Calculated properties

## orthorhombic gallium aluminum antimonide (Ga4AlSb5) (F222, No. 22)
r2SCAN results
density of states within about 0.4 eV of the Fermi level: 0.369 states/eV per atom

## La2Y3PdPt (P-1)
PET-OMat-S (machine-learned potential) results
formation energy: -0.64 eV per atom

## tetragonal Ag-Al-Sn compound Ag9Al2Sn (P4/mmm, No. 123), neutral tin-on-aluminum antisite, 24-atom cell, from the pure elements
PBEsol results
formation energy: 0.34 eV

## monoclinic sodium nickel lead oxide (Na2NiPbO4) (P2/m, No. 10)
r2SCAN results
lattice constant a: 5.441 Å
lattice constant b: 3.235 Å
lattice constant c: 5.671 Å
β of the conventional cell: 108.1 °

## tetragonal Cu3Sc3Se8Si (P-4, No. 81)
r2SCAN results
mean electron effective mass: 0.65 electron masses

## orthorhombic GeIrP(110) surface (Pmn2_1, No. 31), 10.1 Å film
r2SCAN+SOC results
surface energy: 1.38 J/m²

## auricupride (AuCu3), (311) surface, 5.6 Å film
vdW-DF3-opt2 results
remark: doubtful
density of states within about 0.2 eV of the Fermi level: 0.397 states/eV per atom

## V2FeGa (Ama2), neutral V vacancy (site 2 of 2), 32-atom cell, from the pure elements
MACE-MPA-0 (machine-learned potential) results
formation energy: 1.75 eV

## CdAl2S3Se (P1), neutral S-on-Se antisite, 35-atom cell, from the pure elements
HSE06 results
remark: doubtful: it includes the strain energy of another functional's geometry
formation energy: -0.30 eV

## monoclinic magnesium hafnium zirconium nitride (Mg2HfZrN4) (P2/m, No. 10), gallium on the magnesium site (site 1 of 2), 1 in 8
PET-OMat-S (machine-learned potential) results
substitution energy: 2.47 eV

## monoclinic rubidium barium cadmium sulfide (Rb2BaCd2S4) (C2/m, No. 12)
PBEsol results
volume: 29.8 Å³ per atom

## ErPtSb (F-43m)
PBEsol+U results
largest spin moment on one atom: 2.995 μB

## rhombohedral cesium calcium iodide (R-3c, No. 167), neutral vacant iodine site, 30-atom cell
HSE06 results
calculated widest gap near the Fermi level: 3.091 eV
calculated gap between filled and empty levels: 0.662 eV
net spin moment of the cell: 1 μB
largest spin moment on one atom: 0.078 μB

## monoclinic In-Sn compound In5Sn2 (C2/m, No. 12)
HSE06 results
calculated band gap: 0.00 eV

## triclinic C4MoSi3 (P1, No. 1), neutral vacant carbon site (site 1 of 4), 32-atom cell, from the pure elements
SevenNet-0 (machine-learned potential) results
formation energy: 2.12 eV

## tetragonal AsCa2Cs2P (P4mm, No. 99)
r2SCAN results
formation energy: -1.03 eV per atom

## orthorhombic Ti-Mo compound Ti5Mo3 (Pmm2, No. 25), tantalum on the titanium site (site 1 of 4), 1 in 20
PBEsol results
substitution energy: -0.08 eV

## orthorhombic Fe-Co-Pt-Ni compound Fe3CoPtNi3 (Pmm2, No. 25)
GAM results
net magnetic moment: 1.64 μB per atom

## MgCo4Ga3 (R-3m), Si substituting for Ga (8-fold site), 1 in 12
r2SCAN results
lattice constant a: 4.045 Å
lattice constant c: 19.81 Å
mean distance from the doped site to its 8 nearest neighbours: 2.381 Å
change in volume per atom: -0.698 %

## hexagonal C2GeHf4Si(11-20) surface (P-6m2, No. 187), 8.1 Å film
rMS-RPBEl results
calculated band gap: 0.00 eV

## hexagonal BPTa2(11-20) surface (P6_3/mmc, No. 194), 5.0 Å film
vdW-DF2 results
remark: doubtful: it includes the strain energy of another functional's geometry
surface energy: 2.57 J/m²

## Zr4NbGa3 (I4/mcm), (101) surface, 9.4 Å film
r2SCAN results
mean distance to the nearest neighbour: 2.750 Å
distance between the film's outermost nuclei: 8.175 Å
shortest distance between two atoms: 2.564 Å

## tetragonal Ba-Ag compound Ba5Ag (P4/mmm, No. 123)
HISS results
calculated band gap: 0.00 eV

## tetragonal indium gallium arsenide (In4GaAs5) (I-4, No. 82), (100) surface, 4.7 Å film
r2SCAN results
mean distance to the nearest neighbour: 2.587 Å
distance between the film's outermost nuclei: 4.052 Å
shortest distance between two atoms: 2.403 Å

## tetragonal hafnium germanate (I4_1/amd, No. 141)
PBEsol results
density: 7.586 g/cm³
lattice constant c: 6.242 Å

## trigonal CN4NbW4 (P3m1, No. 156)
MACE-MPA-0 (machine-learned potential) results
elastic constant C44: 118.7 GPa
Poisson's ratio (Hill average): 0.333

## monoclinic Ba-Sr-Au-Sn compound Ba3SrAu4Sn4 (C2/m, No. 12)
r2SCAN results
density of states within about 0.4 eV of the Fermi level: 0.760 states/eV per atom

## Hf5N4 (R-3m), O substituting for N (site 2 of 2), 1 in 16
vdW-DF-cx results
density of states within about 0.4 eV of the Fermi level: 0.417 states/eV per atom

## hexagonal Zr-Pd-Ni-Al compound Zr3Pd2NiAl3 (P-62m, No. 189)
PBEsol results
density of states within about 0.4 eV of the Fermi level: 0.549 states/eV per atom

## orthorhombic Ag2AsPRb4 (Amm2, No. 38)
r2SCAN results
volume: 32.2 Å³ per atom

## La3Cu (Pnma), Co substituting for Cu, 25% Co
PBEsol results
density of states within about 0.4 eV of the Fermi level: 1.261 states/eV per atom

## hexagonal Mg-Pt-In-Al compound Mg4Pt2InAl(11-20) surface (P-6m2, No. 187), 11.2 Å film
HSEsol results
density of states within about 0.2 eV of the Fermi level: 0.404 states/eV per atom